Calculations on Y3Ir8B6 (Fmmm, no. 69) with DFT (r2SCAN) yield a bulk modulus of 240 GPa.
With DFT (r2SCAN), we obtain for NbAgZn2 (P4/mmm, no. 123) a bulk modulus of 130 GPa.
With DFT (r2SCAN), we obtain for CaMnSn (P4/nmm, no. 129) a bulk modulus of 48 GPa.
Calculations on monoclinic Ca2Nb2O7 with DFT (r2SCAN) yield a bulk modulus of 124 GPa.
With DFT (r2SCAN), we obtain for ScHf3N (Pmn21, no. 31) a bulk modulus of 120 GPa.
With DFT (r2SCAN), we obtain for Sc3Zr3NiTe2 (P-62m, no. 189) a bulk modulus of 91 GPa.
With DFT (r2SCAN), we obtain for BaSr4Ca (C2/m, no. 12) a bulk modulus of 12 GPa.
With DFT (r2SCAN), we obtain for Mg6Ir7Al16 (Fm-3m, no. 225) a bulk modulus of 140 GPa.
Calculations on Sr2Ta2O7 (Cmcm, no. 63) with DFT (r2SCAN) yield a bulk modulus of 141 GPa.
With r2SCAN+rVV10, we obtain for Ba8N2S (C2/m) a bulk modulus of 9 GPa.
Calculations on Li4CrPaO6 (C2, no. 5) with r2SCAN+U yield a bulk modulus of 95 GPa.
With DFT (r2SCAN), we obtain for Ca2SiF8 (C2/m, no. 12) a bulk modulus of 78 GPa.
With DFT (r2SCAN), we obtain for Mg8Sn2Bi (C2/m, no. 12) a bulk modulus of 37 GPa.
Calculations on CaPtIn5 (P4/mmm, no. 123) with DFT (r2SCAN) yield a bulk modulus of 62 GPa.
Calculations on LaPd3Pt2 (P6/mmm) with DFT (r2SCAN) yield a bulk modulus of 158 GPa.
With DFT (r2SCAN), we obtain for Na3Ca2AuO6 (C2/m, no. 12) a bulk modulus of 80 GPa.
With DFT (r2SCAN), we obtain for Sc4Mg3Ni (P4/mmm, no. 123) a bulk modulus of 59 GPa.
With DFT (r2SCAN), we obtain for Yb2(C2O4)(HPO3)2·4H2O (P-1, no. 2) a bulk modulus of 51 GPa.
With DFT (r2SCAN), we obtain for Hf4MnIr2 (R-3m, no. 166) a bulk modulus of 177 GPa.
Calculations on BaAgIn2Sn (I4mm) with DFT (r2SCAN) yield a bulk modulus of 46 GPa.
Calculations on VAu2Zn (P4/mmm, no. 123) with DFT (r2SCAN) yield a bulk modulus of 139 GPa.
Calculations on AgIn5Te8 (C2, no. 5) with r2SCAN+rVV10 yield a bulk modulus of 29 GPa.
With DFT (r2SCAN), we obtain for ScNbNi4Al2 (P4/mmm) a bulk modulus of 163 GPa.
With r2SCAN+rVV10, we obtain for Cs3RuO3 (Cmcm, no. 63) a bulk modulus of 32 GPa.
With DFT (r2SCAN), we obtain for WRu2Zn (Fm-3m, no. 225) a bulk modulus of 282 GPa.
With DFT (r2SCAN), we obtain for LaAgGa (C2/m, no. 12) a bulk modulus of 62 GPa.
Calculations on ZrRh4Zn2Al (P4/mmm, no. 123) with DFT (r2SCAN) yield a bulk modulus of 198 GPa.
Calculations on UAu2In (Fm-3m) with DFT (r2SCAN) yield a bulk modulus of 102 GPa.
Calculations on Zn5Al3 (Cmmm, no. 65) with DFT (r2SCAN) yield a bulk modulus of 88 GPa.
With r2SCAN+rVV10, we obtain for C10H16O2 (Cc, no. 9) a bulk modulus of 14 GPa.
Calculations on Mo2P4O15 (P21, no. 4) with r2SCAN+U yield a bulk modulus of 40 GPa.
With r2SCAN+U, we obtain for Mg2Mn3O8 (Pmn21) a bulk modulus of 157 GPa.